| Formula | Case | Functional | Remark | Result |
|---|---|---|---|---|
| elementary step HCOOH* → HCO* + OH* on Mo(321) at an Br precoverage of 6.3 nm⁻² | supercell area of 1.11 nm² | rev-vdW-DF2 | not checked against measurements | ΔE of reaction with adsorbates at infinite separation -1.57 eV |
| a-SiO2 with OH:Si = 1:6 (Si36O75H6 cell) | reaction Si-O + CH3OH → Si-OCH3 + H-O of one molecule with one Si-O bond, one typical bond, r = 1.61 Å, θ(Si–O–Si) = 156°, nearest neighbors of attacked Si: 4 O, of leaving O: 2 Si | PBE0-D3(BJ) on r2SCAN+rVV10 geometries | the same calculation in r2SCAN+rVV10 missed its lab check on reaction energies; the glass is a bond-switching model | ΔE_rxn (vs. free molecule + empty glass, negative = favourable) 0.71 eV |
| Ge(100)-2×1 with the dangling bond of every dimer atom saturated by one H | etch step (*Ge)Ge(OH)3 + H2O(g) → *GeH + Ge(OH)4(g) (H2O breaking the last Ge-Ge back bond; once the site has reacted with 2 H2O), cell area 1.28 nm² | RPBE//r2SCAN+rVV10 | not checked against measurements; may include the relief of strain in an etched pit | energy of reaction for infinitely separated reactants and products -0.37 eV; relative energy of the adsorbed product state (separated reactants = 0) -0.09 eV; desorption energy of the gas-phase product -0.29 eV |
| reaction cyclo[CCHCHCHCH]* → cyclo[CCCHCHCH]* + H* on Al/Cu-terminated η2-CuAl(001) (axes b < c < a) | - | RPBE//rev-vdW-DF2 | not checked against measurements | ΔE of reaction with adsorbates at infinite separation 0.50 eV |